First-principles data

Compound  Space group  Theory  Remark  Ti5Ni3–Ti5Cu3 mixing energy (Im-3m endmembers as reference) [meV/atom]
Ti5CuNi2  I4/mmm  PBEsol  doubtful: the cell and its end members may not have kept one structure  6.395